Relaxed structures from a DFT study of these cases:
- an O vacancy with added 2 H near the interface of Al2O3 on Ga-terminated GaAs(001)
- an O vacancy near the interface of Al2O3 on Ga-terminated GaAs(001)

They can include metastable forms and reference structures, such as a clean host or a free molecule. Learned potentials proposed many of the starting structures, and made any amorphous part.

A periodic cell (Al56As48Ga56H4O94, charge -1, net moment 1 μB), relaxed in HSE06:
258
Lattice="11.3358 0 0 0 11.3358 0 -0.0466 0.1965 31.2178" pbc="T T T"
O 1.732 4.091 0.25
Ga 8.662 8.706 0.16
Ga 2.569 8.826 0.221
Ga 8.156 2.758 0.262
Ga 5.796 5.509 0.333
Ga 0.13 11.252 0.318
Ga 5.258 0.475 0.482
Ga 2.861 2.905 0.974
As 9.821 4.29 1.375
As 1.266 7.147 1.465
As 7.079 7.261 1.487
As 4.111 10.044 1.694
As 9.903 10.044 1.743
As 1.347 1.323 1.911
As 6.968 1.45 1.868
As 4.377 4.43 1.956
Ga 8.472 5.726 2.913
Ga 11.226 2.953 2.978
Ga 2.698 5.829 3.029
Ga 5.62 8.592 2.993
Ga 11.306 8.516 3.051
Ga 8.456 0.03 3.191
Ga 5.709 2.948 3.331
Ga 2.796 11.329 3.291
As 1.345 4.319 4.432
As 9.867 7.095 4.438
As 4.185 7.2 4.443
As 9.866 1.539 4.491
As 7.016 9.93 4.519
As 4.22 1.479 4.606
As 7.156 4.41 4.559
As 1.341 9.897 4.574
Ga 11.276 0.071 5.902
Ga 2.753 2.915 5.929
Ga 11.289 5.711 5.89
Ga 5.612 5.774 5.884
Ga 8.462 8.504 5.902
Ga 5.645 0.041 5.974
Ga 8.497 2.92 5.963
Ga 2.811 8.541 5.958
As 1.365 1.458 7.342
As 7.074 1.48 7.34
As 4.219 4.326 7.301
As 1.389 7.102 7.32
As 7.035 7.13 7.349
As 9.879 9.956 7.299
As 9.915 4.306 7.363
As 4.22 9.956 7.363
Ga 5.628 2.892 8.732
Ga -0.014 8.546 8.721
Ga 8.487 11.374 8.738
Ga 11.296 2.865 8.782
Ga 2.815 5.714 8.752
Ga 8.463 5.698 8.762
Ga 5.638 8.55 8.787
Ga 2.792 11.363 8.766
As 4.239 1.442 10.135
As 1.412 4.279 10.139
As 9.909 7.128 10.127
As 9.89 1.421 10.19
As 7.049 4.274 10.179
As 4.209 7.135 10.19
As 1.394 9.924 10.187
As 7.086 9.968 10.156
Ga 2.793 2.822 11.536
Ga 0.009 5.716 11.535
Ga 8.44 2.815 11.607
Ga 5.648 5.726 11.589
Ga 8.515 8.544 11.553
Ga -0.014 11.34 11.614
Ga 5.668 11.375 11.571
Ga 2.803 8.521 11.67
As 4.192 4.255 12.9
As 9.943 4.255 12.89
As 1.433 1.405 12.993
As 7.098 7.168 12.959
As 9.923 9.899 13.034
As 4.281 9.984 13.009
As 7.035 1.402 13.077
As 1.36 7.071 13.059
Ga -0.01 2.85 14.339
Ga 8.583 5.721 14.254
Ga 5.527 2.884 14.388
Ga 2.787 5.557 14.404
Ga 5.708 8.582 14.436
Ga 0.002 8.532 14.541
Ga 8.484 11.255 14.469
Ga 2.881 11.376 14.472
As 7.09 4.343 15.547
As 4.293 7.016 15.616
As 9.949 1.405 15.758
As 1.345 4.156 15.862
As 9.885 6.985 15.882
As 1.637 9.821 15.884
As 4.138 1.595 15.962
As 7.11 9.909 16.037
Ga 8.299 2.79 16.876
Ga 0.308 0.158 17.006
Ga 5.759 5.73 17.022
Ga 5.821 0.351 17.194
Ga 0.31 5.893 17.295
Ga 8.196 8.009 17.349
Ga 2.983 8.089 17.373
H 1.822 6.769 17.467
Ga 2.401 2.712 17.581
O 7.025 1.72 17.872
H 0.313 7.966 17.889
H 5.023 4.738 17.991
O 6.667 7.125 17.964
O 1.306 1.279 18.201
O 8.713 3.646 18.439
O 11.018 10.625 18.521
O 4.359 8.419 18.635
O 4.765 11.192 18.649
O 11.254 5.052 18.91
O 9.229 8.223 18.935
Al 10.911 8.919 18.876
O 2.825 3.89 18.981
O 2.159 10.106 19.448
Al 7.537 2.425 19.481
Al 5.81 7.636 19.558
Al 1.048 11.406 19.643
Al 10.012 3.87 19.681
Al 3.818 9.744 19.736
Al 5.201 0.744 20.054
O 6.377 3.777 20.063
Al 4.354 4.047 20.07
Al 1.346 4.766 20.118
O 4.878 6.045 20.201
O 6.902 0.751 20.314
O 9.111 2.308 20.325
O 1.831 6.628 20.256
O 0.307 3.191 20.392
O 7.309 6.899 20.43
O 6.123 9.292 20.506
O 4.35 2.205 20.647
Al 8.796 7.766 20.643
O 11.195 8.624 20.624
Al 7.216 5.187 20.809
O 9.022 4.898 20.866
O 10.88 11.315 20.903
Al 3.425 6.693 21.007
O 1.819 0.992 21.076
O 3.823 8.433 21.116
Al 7.306 10.537 21.247
O 4.276 10.994 21.156
O 3.032 4.663 21.267
O 8.701 9.407 21.272
Al 9.711 1.172 21.414
Al 0.53 7.112 21.387
O 0.271 5.34 21.648
Al 10.373 9.832 21.679
Al 3.407 1.149 21.765
Al 0.871 2.293 21.75
O 9.814 7.145 22.084
Al 5.006 9.299 22.177
O 8.516 0.314 22.27
Al 9.958 5.294 22.393
O 6.711 5.215 22.522
O 10.727 1.914 22.675
O 2.084 2.857 22.901
O 3.494 6.576 22.893
O 6.427 10.368 22.879
Al 2.916 4.546 23.045
O 1.007 7.725 23.003
O 5.999 7.902 23.038
O 6.634 2.148 23.284
O 8.979 3.902 23.348
Al 5.35 6.217 23.312
O 3.949 0.888 23.428
O 10.705 9.713 23.407
Al 7.193 3.828 23.521
O 4.574 4.42 23.619
O 3.673 9.44 23.551
Al 7.618 0.394 23.787
Al 10.612 7.638 23.838
Al 2.612 7.955 23.763
Al 9.8 2.515 24.049
O 10.618 5.848 24.034
Al 7.084 8.921 24.074
O 1.463 0.734 24.3
Al 5.285 1.653 24.271
Al 3.048 10.927 24.426
Al 0.359 10.719 24.506
Al 1.502 2.633 24.645
O 1.983 4.522 24.604
O 8.198 10.233 24.602
O 8.759 7.849 24.692
O 8.724 1.437 24.872
O 11.123 3.127 25.01
O 1.74 9.732 25.018
O 5.267 6.318 25.07
O 6.38 0.55 25.229
O 6.769 4.237 25.17
Al 4.959 4.494 25.395
Al 10.871 4.854 25.416
O 4.616 2.685 25.503
O 2.312 7.233 25.463
Al 9.462 9.417 25.491
O 11 8.185 25.59
O 6.075 8.988 25.619
O 10.583 10.81 25.85
O 3.959 11.425 25.91
Al 2.228 5.524 26.044
Al 1.314 8.5 26.22
O 9.377 5.159 26.343
Al 5.832 7.361 26.328
Al 7.758 1.188 26.435
O 1.997 2.335 26.397
Al 5.618 10.558 26.357
Al 8.949 7.137 26.5
Al 3.668 1.748 26.594
Al 7.579 4.607 26.709
O 3.74 4.914 26.66
O 0.607 5.292 26.769
O 7.322 6.537 26.802
O 7.9 2.818 27.059
O 8.87 8.944 27.101
O 6.651 0.183 27.617
O 4.607 7.266 27.59
Al 10.506 11.103 27.575
O 2.066 9.043 27.748
O 9.043 0.704 27.815
Al 0.837 2.317 27.791
O 6.043 4.563 27.812
O 4.801 9.874 27.83
O 0.669 0.576 28.037
O 10.658 3.185 28.008
O 9.914 6.941 28.005
Al 10.389 5.206 28.1
O 4.331 1.7 28.203
Al 4.508 5.572 28.272
Al 8.996 2.692 28.439
Al 3.727 8.572 28.375
O 10.992 9.721 28.527
O 8.624 4.542 28.767
Al 9.643 8.569 28.765
Al 4.831 11.346 28.754
Al 1.409 10.374 28.914
O 1.847 2.852 29.128
O 3.043 5.385 29.138
Al 7.685 11.476 29.213
Al 6.948 4.886 29.295
O 3.012 11.312 29.275
Al 3.125 1.732 29.525
O 0.1 5.369 29.581
O 5.688 6.061 29.744
O 8.409 9.86 29.719
Al 1.71 4.591 29.796
O 8.28 1.869 29.882
O 3.5 8.494 30.049
O 6 11.468 30.075
H 10.755 0.965 30.414
O 9.781 7.74 30.47
O 1.178 10.154 30.698
O 6.898 4.236 30.923
O 3.933 1.972 31.045
Ga 10.854 6.275 31.134

A periodic cell (Al56As48Ga56H4O94, charge -1, net moment 1 μB), relaxed in HSE06:
258
Lattice="11.3358 0 0 0 11.3358 0 -0.0466 0.1965 31.2178" pbc="T T T"
Ga 8.661 8.708 0.159
Ga 2.565 8.829 0.219
Ga 8.156 2.759 0.261
O 1.729 4.093 0.251
Ga 5.796 5.511 0.335
Ga 0.129 11.257 0.319
Ga 5.258 0.477 0.482
Ga 2.861 2.908 0.974
As 9.821 4.291 1.375
As 1.265 7.149 1.464
As 7.08 7.263 1.488
As 4.11 10.045 1.692
As 9.903 10.047 1.742
As 1.349 1.325 1.912
As 6.969 1.451 1.867
As 4.377 4.432 1.958
Ga 8.475 5.729 2.914
Ga 11.228 2.957 2.978
Ga 2.699 5.833 3.028
Ga 5.622 8.595 2.993
Ga 11.308 8.519 3.05
Ga 8.457 0.033 3.191
Ga 5.712 2.951 3.33
Ga 2.799 11.332 3.291
As 1.348 4.323 4.433
As 9.872 7.098 4.438
As 4.188 7.203 4.442
As 9.869 1.541 4.491
As 7.019 9.933 4.52
As 4.224 1.482 4.606
As 7.16 4.412 4.558
As 1.345 9.899 4.573
Ga 11.282 0.074 5.901
Ga 2.759 2.919 5.929
Ga 11.295 5.716 5.893
Ga 5.617 5.778 5.883
Ga 8.468 8.507 5.902
Ga 5.65 0.045 5.975
Ga 8.502 2.924 5.963
Ga 2.816 8.545 5.958
As 1.371 1.462 7.339
As 7.081 1.483 7.341
As 4.227 4.329 7.301
As 1.397 7.107 7.323
As 7.042 7.133 7.348
As 9.887 9.959 7.298
As 9.92 4.31 7.363
As 4.226 9.959 7.363
Ga 5.636 2.898 8.735
Ga -0.005 8.552 8.724
Ga 8.497 11.378 8.737
Ga 11.304 2.87 8.779
Ga 2.827 5.72 8.753
Ga 8.469 5.701 8.763
Ga 5.647 8.554 8.785
Ga 2.799 11.369 8.765
As 4.25 1.443 10.133
As 1.422 4.282 10.135
As 9.919 7.129 10.125
As 9.899 1.427 10.186
As 7.057 4.279 10.183
As 4.223 7.14 10.19
As 1.403 9.932 10.189
As 7.098 9.97 10.153
Ga 2.805 2.827 11.531
Ga 0.02 5.718 11.533
Ga 8.452 2.818 11.609
Ga 5.66 5.734 11.598
Ga 8.527 8.546 11.552
Ga -0.01 11.348 11.617
Ga 5.685 11.38 11.569
Ga 2.818 8.53 11.668
As 4.198 4.258 12.898
As 9.96 4.251 12.889
As 1.443 1.414 12.99
As 1.369 7.083 13.048
As 7.122 7.17 12.966
As 9.922 9.911 13.033
As 4.302 9.989 13.007
As 7.052 1.401 13.078
Ga 0.003 2.853 14.35
Ga 8.62 5.725 14.263
Ga 5.549 2.89 14.378
Ga 2.776 5.556 14.392
Ga 5.748 8.606 14.442
Ga 0.005 8.544 14.526
Ga 8.479 11.244 14.495
Ga 2.904 11.395 14.458
As 7.119 4.335 15.541
As 4.347 6.983 15.562
As 9.966 1.393 15.77
As 1.667 9.819 15.848
As 1.316 4.205 15.867
As 9.899 7.021 15.876
As 4.151 1.615 15.953
As 7.13 9.892 16.081
Ga 8.301 2.77 16.878
Ga 0.35 0.157 16.994
Ga 5.781 5.708 17.019
Ga 5.806 0.336 17.195
Ga 0.288 5.967 17.343
Ga 3.049 8.003 17.311
H 1.891 6.681 17.424
Ga 8.259 7.97 17.444
Ga 2.426 2.777 17.543
O 7.007 1.716 17.874
H 5.01 4.715 17.961
O 6.646 7.103 17.965
H 0.383 7.89 18.035
O 1.373 1.317 18.174
O 8.705 3.634 18.438
O 11.178 10.625 18.543
O 4.348 8.414 18.635
O 4.708 11.191 18.652
O 11.254 5.036 18.915
O 9.244 8.023 18.941
O 2.822 3.914 18.981
Al 0.583 9.086 19.044
Al 7.517 2.43 19.482
Al 5.807 7.612 19.55
O 2.082 10.065 19.496
Al 1.04 0.231 19.642
Al 9.996 3.875 19.68
Al 3.845 9.739 19.742
Al 5.176 0.751 20.053
O 6.368 3.792 20.06
Al 4.347 4.077 20.068
Al 1.336 4.759 20.119
O 4.832 6.04 20.186
O 6.878 0.741 20.306
O 9.076 2.328 20.348
O 1.794 6.642 20.267
O 0.288 3.164 20.381
O 7.257 6.904 20.487
O 6.072 9.301 20.5
Al 8.796 7.744 20.578
O 4.348 2.224 20.651
O 0.018 8.68 20.686
Al 7.212 5.188 20.823
O 9.014 4.907 20.871
O 10.879 11.369 20.892
Al 3.394 6.697 21.012
O 1.827 1.034 21.072
O 3.785 8.442 21.119
O 4.223 11.009 21.143
O 8.708 9.396 21.227
Al 7.304 10.52 21.231
O 3.005 4.669 21.272
Al 9.69 1.189 21.425
Al 0.486 7.093 21.428
Al 10.381 9.841 21.618
O 0.281 5.295 21.675
Al 3.406 1.187 21.781
Al 0.85 2.313 21.77
O 9.875 7.151 22.031
Al 4.993 9.285 22.184
O 8.5 0.306 22.261
Al 9.955 5.288 22.394
O 6.692 5.203 22.532
O 10.712 1.923 22.69
O 2.082 2.856 22.911
O 3.485 6.577 22.897
O 6.417 10.358 22.868
O 1.004 7.687 23.045
O 5.981 7.897 23.042
Al 2.894 4.56 23.051
O 6.623 2.144 23.285
Al 5.337 6.21 23.317
O 3.945 0.888 23.434
O 8.968 3.9 23.352
O 10.699 9.716 23.371
Al 7.184 3.821 23.527
O 4.55 4.419 23.626
O 3.666 9.438 23.558
Al 7.605 0.391 23.779
Al 10.609 7.655 23.832
Al 2.604 7.952 23.781
O 10.582 5.859 24.034
Al 9.787 2.52 24.065
Al 7.076 8.917 24.07
O 1.453 0.732 24.293
Al 5.278 1.652 24.28
Al 3.036 10.926 24.427
Al 0.343 10.712 24.484
O 1.958 4.532 24.609
O 8.184 10.234 24.599
Al 1.491 2.633 24.653
O 8.748 7.854 24.678
O 8.709 1.435 24.872
O 11.113 3.131 25.019
O 1.725 9.73 25.012
O 5.256 6.314 25.074
O 6.369 0.545 25.228
O 6.757 4.232 25.173
Al 4.947 4.491 25.399
Al 10.866 4.863 25.412
O 4.608 2.683 25.51
O 2.31 7.238 25.483
Al 9.446 9.42 25.488
O 10.985 8.191 25.589
O 6.067 8.986 25.617
O 10.574 10.811 25.837
O 3.947 11.423 25.912
Al 2.218 5.527 26.054
Al 1.299 8.506 26.223
O 9.37 5.16 26.342
Al 5.825 7.36 26.328
Al 7.748 1.186 26.435
O 1.988 2.333 26.399
Al 5.609 10.555 26.356
Al 8.943 7.136 26.494
Al 3.658 1.745 26.597
Al 7.571 4.607 26.709
O 3.729 4.911 26.665
O 0.594 5.298 26.773
O 7.316 6.536 26.796
O 7.892 2.816 27.058
O 8.857 8.944 27.096
O 6.643 0.182 27.617
O 4.602 7.265 27.593
Al 10.5 11.104 27.563
O 2.058 9.048 27.749
O 9.036 0.702 27.811
Al 0.829 2.317 27.794
O 6.036 4.565 27.813
O 4.794 9.873 27.831
O 0.661 0.575 28.034
O 10.651 3.186 28.01
O 9.905 6.943 28.003
Al 10.383 5.208 28.098
O 4.325 1.7 28.205
Al 4.5 5.572 28.274
Al 8.989 2.693 28.438
Al 3.718 8.572 28.374
O 10.984 9.721 28.518
O 8.616 4.543 28.765
Al 9.634 8.57 28.76
Al 4.825 11.345 28.755
Al 1.401 10.376 28.913
O 1.842 2.852 29.13
O 3.034 5.39 29.137
Al 7.68 11.475 29.21
Al 6.941 4.887 29.296
O 3.005 11.313 29.276
Al 3.12 1.732 29.527
O 0.093 5.369 29.581
O 5.681 6.06 29.747
O 8.404 9.859 29.717
Al 1.704 4.593 29.797
O 8.276 1.869 29.88
O 3.496 8.496 30.049
O 5.996 11.468 30.074
H 10.755 0.972 30.416
O 9.778 7.743 30.467
O 1.17 10.155 30.696
O 6.897 4.238 30.924
O 3.932 1.974 31.045
Ga 10.85 6.278 31.133

A periodic cell (Al56As48Ga56H4O94, charge -2), relaxed in HSE06:
258
Lattice="11.3358 0 0 0 11.3358 0 -0.0466 0.1965 31.2178" pbc="T T T"
Ga 8.674 8.719 0.163
Ga 2.578 8.842 0.216
Ga 8.165 2.772 0.264
O 1.717 4.086 0.264
Ga 5.808 5.535 0.334
Ga 0.145 11.27 0.319
Ga 5.266 0.491 0.474
Ga 2.875 2.915 0.967
As 9.834 4.306 1.378
As 1.278 7.164 1.465
As 7.095 7.281 1.496
As 4.124 10.06 1.691
As 9.918 10.063 1.744
As 1.366 1.335 1.915
As 6.975 1.466 1.869
As 4.386 4.449 1.949
Ga 8.491 5.748 2.915
Ga 11.249 2.976 2.973
Ga 2.715 5.851 3.026
Ga 5.639 8.617 2.994
Ga 11.325 8.538 3.051
Ga 8.473 0.054 3.189
Ga 5.724 2.974 3.326
Ga 2.817 11.347 3.292
As 1.364 4.344 4.432
As 9.887 7.121 4.439
As 4.204 7.224 4.439
As 9.888 1.564 4.487
As 7.035 9.957 4.52
As 4.239 1.504 4.603
As 7.173 4.434 4.556
As 1.362 9.917 4.577
Ga 11.301 0.098 5.9
Ga 2.777 2.943 5.929
Ga 11.312 5.739 5.891
Ga 5.634 5.805 5.884
Ga 8.486 8.535 5.902
Ga 5.667 0.073 5.973
Ga 8.526 2.953 5.958
Ga 2.838 8.567 5.962
As 1.388 1.49 7.337
As 7.099 1.517 7.329
As 4.243 4.357 7.298
As 1.415 7.129 7.319
As 7.062 7.161 7.345
As 9.904 9.988 7.298
As 9.941 4.337 7.364
As 4.247 9.987 7.363
Ga 8.514 0.084 8.731
Ga 5.667 2.936 8.731
Ga 0.017 8.578 8.721
Ga 2.82 0.066 8.764
Ga -0.009 2.899 8.786
Ga 2.835 5.739 8.755
Ga 8.492 5.736 8.765
Ga 5.672 8.585 8.788
As 4.279 1.482 10.117
As 9.948 7.157 10.124
As 7.125 10.011 10.146
As 9.906 1.471 10.183
As 1.441 4.305 10.151
As 7.087 4.315 10.182
As 4.233 7.167 10.173
As 1.418 9.965 10.178
Ga 2.852 2.858 11.543
Ga 8.576 8.602 11.545
Ga 5.711 0.091 11.561
Ga 8.49 2.878 11.636
Ga 0.023 5.731 11.557
Ga 5.667 5.765 11.585
Ga -0.009 11.378 11.602
Ga 2.835 8.558 11.656
As 1.466 1.426 12.949
As 4.246 4.285 12.916
As 7.118 7.243 12.902
As 9.972 4.303 12.954
As 1.388 7.117 13.039
As 4.313 10.034 12.973
As 9.959 9.95 13.05
As 7.075 1.446 13.071
Ga 8.534 5.808 14.26
Ga 0.081 2.854 14.362
Ga 5.589 2.906 14.423
Ga 2.844 5.644 14.382
Ga 5.783 8.684 14.402
Ga 2.873 11.374 14.438
Ga 8.53 11.339 14.498
Ga 0.063 8.579 14.557
As 4.407 7.075 15.532
As 7.144 4.35 15.589
As 10.008 1.442 15.784
As 9.881 7.093 15.841
As 4.08 1.622 15.889
As 1.443 4.235 15.854
As 1.715 9.813 15.906
As 7.128 10.006 16.052
Ga 9.073 3.525 16.766
Ga 0.339 0.146 17.003
Ga 10.859 5.136 17.046
Ga 5.809 5.775 17.008
Ga 5.617 0.312 17.177
Ga 3.094 7.969 17.32
Ga 8.219 8.083 17.359
Ga 2.407 2.71 17.582
H 2.013 6.932 17.672
H 0.332 8.018 17.78
O 6.692 7.184 17.942
H 4.974 4.878 17.976
O 1.334 1.27 18.198
O 6.202 1.69 18.363
O 8.574 3.477 18.534
O 11 10.646 18.512
O 4.606 10.995 18.598
O 4.334 8.343 18.65
O 11.13 4.943 18.908
O 9.268 8.246 18.916
Al 10.987 8.916 18.851
O 2.807 3.855 18.994
Al 7.418 2.399 19.504
O 2.059 10.033 19.457
Al 5.836 7.615 19.573
Al 3.744 9.701 19.705
Al 1.024 11.397 19.652
Al 5.308 0.762 19.775
Al 9.918 3.778 19.785
Al 4.346 3.919 20.109
Al 1.278 4.725 20.08
O 6.305 3.789 20.155
O 4.943 6.096 20.268
O 1.805 6.558 20.259
O 6.928 0.608 20.409
O 8.994 2.286 20.445
O 0.262 3.116 20.423
O 7.376 6.867 20.384
O 6.134 9.182 20.547
O 4.353 2.112 20.572
Al 8.848 7.746 20.616
O 11.173 8.59 20.623
Al 7.163 5.198 20.847
O 8.975 4.859 20.925
O 10.87 11.305 20.913
Al 3.42 6.658 20.983
O 1.842 0.946 21.095
O 3.732 8.413 21.124
O 4.334 10.903 21.072
O 3.076 4.627 21.266
O 8.7 9.357 21.292
Al 7.286 10.454 21.283
Al 0.515 7.076 21.389
Al 9.677 1.133 21.456
O 0.244 5.298 21.64
Al 3.496 1.001 21.651
Al 10.359 9.815 21.686
Al 0.872 2.231 21.78
O 9.826 7.117 22.095
Al 4.966 9.282 22.125
O 8.56 0.222 22.352
Al 9.942 5.272 22.414
O 6.715 5.228 22.574
O 10.717 1.866 22.715
O 2.005 2.902 22.931
O 3.464 6.541 22.895
O 6.407 10.328 22.91
Al 2.892 4.537 23.04
O 0.994 7.7 23.005
O 5.953 7.883 23.05
O 6.638 2.136 23.288
Al 5.321 6.201 23.307
O 3.938 0.864 23.372
O 8.977 3.888 23.4
O 10.694 9.691 23.421
Al 7.19 3.816 23.535
O 3.644 9.433 23.539
O 4.555 4.397 23.614
Al 2.607 7.935 23.735
Al 7.606 0.369 23.808
Al 10.608 7.623 23.842
Al 9.794 2.49 24.075
O 10.62 5.832 24.051
Al 7.031 8.919 24.069
Al 5.259 1.645 24.231
O 1.452 0.737 24.307
Al 3.027 10.925 24.396
Al 0.341 10.723 24.505
O 1.981 4.529 24.633
Al 1.483 2.642 24.653
O 8.762 7.829 24.706
O 8.152 10.211 24.657
O 8.706 1.423 24.905
O 11.108 3.112 25.049
O 1.721 9.744 25.025
O 5.238 6.292 25.074
O 6.348 0.553 25.233
O 6.739 4.207 25.188
Al 4.925 4.474 25.381
Al 10.867 4.842 25.432
O 4.578 2.665 25.475
O 2.315 7.237 25.466
Al 9.45 9.4 25.49
O 10.997 8.172 25.605
O 6.037 8.969 25.625
O 10.566 10.803 25.854
O 3.936 11.41 25.892
Al 2.227 5.531 26.055
Al 1.313 8.503 26.21
Al 5.811 7.342 26.321
Al 5.593 10.55 26.338
Al 7.732 1.19 26.442
O 1.984 2.327 26.408
O 9.368 5.146 26.364
Al 8.941 7.125 26.501
Al 3.649 1.728 26.576
Al 7.558 4.599 26.706
O 3.735 4.903 26.686
O 0.602 5.29 26.791
O 7.308 6.525 26.799
O 7.891 2.816 27.085
O 8.866 8.935 27.113
O 6.631 0.181 27.624
O 4.597 7.256 27.601
Al 10.491 11.095 27.574
O 9.027 0.694 27.836
Al 0.831 2.313 27.794
O 6.053 4.556 27.848
O 2.059 9.041 27.753
O 4.79 9.874 27.827
O 0.655 0.572 28.043
O 10.656 3.181 28.028
O 9.899 6.93 28.02
Al 10.392 5.201 28.109
O 4.327 1.7 28.184
Al 4.52 5.561 28.283
Al 3.722 8.573 28.372
Al 8.994 2.696 28.455
O 10.986 9.721 28.54
Al 4.847 11.354 28.737
O 8.646 4.537 28.813
Al 9.642 8.562 28.762
Al 1.406 10.379 28.908
O 1.842 2.846 29.137
O 3.09 5.351 29.199
Al 7.689 11.477 29.21
Al 6.97 4.904 29.312
O 3.016 11.315 29.274
Al 3.132 1.735 29.512
O 0.118 5.379 29.586
O 8.405 9.862 29.73
Al 1.718 4.583 29.808
O 5.724 6.097 29.753
O 8.284 1.871 29.901
O 3.502 8.491 30.051
O 6.002 11.476 30.075
H 10.768 0.992 30.426
O 9.79 7.748 30.479
O 1.184 10.168 30.699
O 6.902 4.253 30.942
O 3.941 1.985 31.035
Ga 10.866 6.284 31.132
